[PBEsol] ordered Hf₀.₆₂₅Zr₀.₃₇₅N in P2/m, C-on-N substitution (site 1 of 4), with 6.25% carbon: electronic density of states near the Fermi level (within about 0.4 eV) = 0.284 states/eV per atom
[TASK] TaSn₂TiS₈, neutral vacancy on the S sublattice (next to 1 Sn and 2 Ta) in a sheet, simulation box of 36 atoms: electronic density of states near the Fermi level (within about 0.4 eV) = 0.224 states/eV per atom
[r2SCAN+SOC] BiLa₄As₂Te in P2/m: electronic density of states near the Fermi level (within about 0.4 eV) = 0.338 states/eV per atom
[PBEsol] NiCeB₄ in I4/mmm, Ba-on-Ce substitution (21-fold site), 1 in every 4 substituted: electronic density of states near the Fermi level (within about 0.4 eV) = 0.892 states/eV per atom